[r2SCAN meta-GGA] Cu(111)/Nb(110)/Cu(111) heterostructure (fcc/bcc/fcc, 4 atomic planes of Nb), films in order from the bottom, supercell of 14/10/14 surface cells, strained ≤ 2.1% to match, close-packed rows of each film at 9° then 9° to those of the film below, no misorientation between the two leads (remark: an idealized interface): interlayer distance between the lower Cu and Nb = 2.34 Å, Cu–Nb distance of closest approach between the Nb interlayer and the Cu beneath it = 2.53 Å
[r2SCAN meta-GGA] fcc Rh(111) / 1 atomic plane of hcp Ti(0001) / fcc Rh(111) junction, stack listed bottom to top, 16:13:16 surface unit cells, maximum strain 1%, twist between close-packed rows of successive crystals 14° then 14°, leads twinned (remark: an idealized interface): interface distance d_int between Ti and the top Rh = 2.06 Å, separation of the closest Ti–Rh atom pair across the boundary between the Ti and the upper Rh = 2.30 Å
[r2SCAN meta-GGA] the B20 CoSi(001) / 7 atomic planes of Ti-terminated rock-salt TiN(111) / B20 CoSi(001) junction, listed from the bottom up, matched at 5:12:5 surface cells, strained by up to 2.4%, each crystal's close-packed rows turned from the last one's by 7° then 7° (remark: an idealized interface): layer spacing where the lower CoSi slab meets TiN = 2.41 Å, minimum Si–N separation across the lower CoSi/TiN interface = 3.28 Å, minimum Si–Ti separation across the lower CoSi/TiN interface = 2.39 Å, minimum Co–N separation across the lower CoSi/TiN interface = 3.17 Å, minimum Co–Ti separation across the lower CoSi/TiN interface = 2.31 Å
[r2SCAN meta-GGA] the bcc W(110) / 2 atomic planes of hcp Ti(0001) / bcc W(110) junction, listed from the bottom up, matched at 15:14:15 surface cells, strained by up to 1.3%, close-packed rows parallel (remark: an idealized interface; a layer is distorted or partly rebuilt): interlayer distance between the lower W and Ti = 2.26 Å, W–Ti distance of closest approach between the Ti interlayer and the W beneath it = 2.66 Å
[r2SCAN meta-GGA] bcc Mo(001) / Si-terminated C11b MoSi2(001) junction, from bottom to top, strain no more than 0.8%, close-packed rows aligned (remark: an idealized interface): interface interlayer spacing, Mo below, MoSi₂ above = 1.10 Å, d_min(Mo–Si) across the lower Mo/upper MoSi₂ interface = 2.50 Å, shortest Mo-Mo distance (between the lower Mo and the upper MoSi2) = 3.35 Å
[r2SCAN meta-GGA] fcc copper (111) junction with a 4-atomic-plane rock-salt TiN(001) liner, stack listed bottom to top, 5:3:5 surface unit cells, maximum strain 2.3%, twist between close-packed rows of successive crystals 14° then 14°, leads twinned (remark: an idealized interface): interlayer separation, TiN to upper copper = 2.40 Å, minimum N–Cu separation across the TiN/upper Cu interface = 2.14 Å, minimum Ti–Cu separation across the TiN/upper Cu interface = 2.62 Å
[r2SCAN meta-GGA] the hcp Ru(0001) / 11 atomic planes of Ta-terminated rock-salt TaN(111) / hcp Ru(0001) junction, listed from the bottom up, matched at 4:3:4 surface cells, strained by up to 0.3%, each crystal's close-packed rows turned from the last one's by 30° then 30° (remark: an idealized interface): lower Ru/TaN interfacial interlayer spacing = 2.21 Å, nearest-neighbor Ru-N distance (shortest) across the lower TaN/Ru interface = 3.64 Å, nearest-neighbor Ru-Ta distance (shortest) across the lower TaN/Ru interface = 2.45 Å
[r2SCAN meta-GGA] bcc W(110) / D513 Ni2Al3(11-20) junction, written bottom/top, 9:2 surface unit cells matched, mismatch strain up to 1.6%, each crystal twisted by 12° from the previous one (close-packed rows) (remark: an idealized interface): interface interlayer spacing, W below, Ni₂Al₃ above = 2.25 Å, d_min(W–Al) across the lower W/upper Ni₂Al₃ interface = 2.61 Å, d_min(W–Ni) across the lower W/upper Ni₂Al₃ interface = 2.52 Å
[r2SCAN meta-GGA] C54 TiSi2(001) / 7 atomic planes of N-terminated rock-salt TiN(111) / hcp Ru(0001) junction, lowest layer first, 2D unit cells matched 3:7:9, largest strain 2.7%, 18° then 19° between close-packed rows of neighboring crystals, shortest axis a, longest axis c (remark: an idealized interface): interlayer separation, TiN to upper ruthenium = 1.76 Å, minimum N–Ru separation across the TiN/upper Ru interface = 2.00 Å, minimum Ti–Ru separation across the TiN/upper Ru interface = 2.82 Å
[r2SCAN meta-GGA] rock-salt ZrN(001) / bcc Mo(110) junction, written bottom/top, 4:6 surface unit cells matched, mismatch strain up to 1.5%, each crystal twisted by 11° from the previous one (close-packed rows) (remark: an idealized interface): interlayer spacing (between the lower ZrN and the upper Mo) = 2.50 Å, shortest N-Mo nearest-neighbor distance across the Mo-on-ZrN interface = 2.23 Å, shortest Zr-Mo nearest-neighbor distance across the Mo-on-ZrN interface = 2.67 Å
[r2SCAN+rVV10] hcp Ru(0001) / one sheet of graphene / hcp Ru(0001) junction, stack given bottom to top, 13:16:13 coincidence cells, strain up to 0.5%, sequential in-plane rotations 14° then 14° of the close-packed rows relative to the layer below, sheet referenced to its zigzag rows (remark: an idealized interface; a layer is distorted or partly rebuilt): interlayer spacing (between the lower Ru and the graphene) = 2.55 Å, shortest Ru-C distance (between the lower Ru and the graphene) = 2.20 Å
[r2SCAN meta-GGA] the fcc Cu(111) / 7 atomic planes of N-terminated rock-salt TaN(111) / fcc Cu(111) junction, listed from the bottom up, matched at 13:9:13 surface cells, strained by up to 1.5%, each crystal's close-packed rows turned from the last one's by 14° then 14°, the two leads aligned (remark: an idealized interface; a layer is distorted or partly rebuilt): lower Cu/TaN interfacial interlayer spacing = 1.86 Å, nearest-neighbor Cu-N distance (shortest) across the lower TaN/Cu interface = 1.97 Å, nearest-neighbor Cu-Ta distance (shortest) across the lower TaN/Cu interface = 2.96 Å
[r2SCAN meta-GGA] fcc Cu(111) / Mo-terminated A15 Mo3Si(001) junction, written bottom/top, 17:4 surface unit cells matched, mismatch strain up to 1.9%, each crystal twisted by 7° from the previous one (close-packed rows) (remark: an idealized interface; a lower structure may exist): interface interlayer spacing, Cu below, Mo₃Si above = 0.86 Å, d_min(Cu–Si) across the lower Cu/upper Mo₃Si interface = 2.38 Å, d_min(Cu–Mo) across the lower Cu/upper Mo₃Si interface = 2.57 Å
[r2SCAN meta-GGA] bcc Mo(001) / Ru-terminated CsCl-type RuAl(001) junction, from bottom to top, strain no more than 2.8%, close-packed rows aligned (remark: an idealized interface): interface interlayer spacing, Mo below, RuAl above = 1.48 Å, d_min(Mo–Al) across the lower Mo/upper RuAl interface = 3.10 Å, d_min(Mo–Ru) across the lower Mo/upper RuAl interface = 2.63 Å
[r2SCAN meta-GGA] MnP-type NiSi(010) / hcp Ti(0001) junction, written bottom/top, 1:4 surface unit cells matched, mismatch strain up to 2.7%, each crystal twisted by 13° from the previous one (close-packed rows) (remark: an idealized interface; a lower structure may exist): interlayer spacing (between the lower NiSi and the upper Ti) = 0.31 Å, shortest Si-Ti nearest-neighbor distance across the Ti-on-NiSi interface = 2.55 Å, shortest Ni-Ti nearest-neighbor distance across the Ti-on-NiSi interface = 2.50 Å
[r2SCAN meta-GGA] CsCl-type IrAl(110) / N-terminated rock-salt TaN(111) (7 atomic planes) / CsCl-type IrAl(110) junction, stacking sequence from the bottom, 8:12:8 surface-cell match, coherency strain at most 3.2%, relative azimuthal rotation of close-packed rows between neighbours 7° then 7° (remark: an idealized interface; a layer is distorted or partly rebuilt; a lower structure may exist): interface distance d_int between TaN and the top IrAl = 1.97 Å, shortest N-Al distance across the top TaN/IrAl interface = 1.93 Å, shortest N-Ir distance across the top TaN/IrAl interface = 2.14 Å, shortest Ta-Al distance across the top TaN/IrAl interface = 2.90 Å, shortest Ta-Ir distance across the top TaN/IrAl interface = 2.70 Å